Within r²SCAN + transition-state theory with a kT/h prefactor, a carbon dangling bond (C on a top-layer Si site, with three C neighbors) near the interface between SiO2 and the polar faces of 4H-SiC (model 4) (0.9 Å into the 4H-SiC from interface 1, the Si face, (0001), of 4H-SiC against SiO2, total charge 0, reaction: C-Cl + H2O → C-OH + HCl) (remark: one path at one site in one model; an end point may not be fully relaxed; not checked against measurements) is found to have a log10 of the ZPE-corrected reverse rate constant in s⁻¹ at 125 °C of -14.6 and a log10 of the ZPE-corrected reverse rate constant in s⁻¹ at 400 °C of -3.1.

Within HISS + transition-state theory with a kT/h prefactor, an O vacancy in the near-interface region of La-doped HfO2/SiO2 on Si(001) (4.8 Å into the amorphous HfO2 from interface 2, the first interface of SiO2 with HfO2, total charge 0, reaction: the O vacancy + H2 → 2 H on its cations) (remark: one path at one site in one model; not checked against measurements) is found to have a log10 of the ZPE-corrected reverse rate constant in s⁻¹ at 125 °C of -19.0 and a log10 of the ZPE-corrected reverse rate constant in s⁻¹ at 400 °C of -5.7.